Calculated properties

- Si, substitutional Cr, charge -1, spin 3/2, about C3v symmetry, nucleus: Si with 4 Si at 2.33 to 2.36 Å, 4.01 Å from the atom with the most spin, mean of 3 alike: PBEsol on HSE06 geometries (remark: the isotropic part lacks core polarization) ²⁹Si isotropic hf coupling (A_xx + A_yy + A_zz)/3 -9.02 MHz, b(²⁹Si) (A∥ = a + 2b) -0.45 MHz